Simulation summary

crystal & symmetry & system & functional & one-dimensional root-mean-square displacement of gallium at 298 K from r2SCAN [Å] \\
\hline
ordered ScGa0.5Al2.5 & P4/mmm & element: Ga & r²SCAN, harmonic & 0.082 \\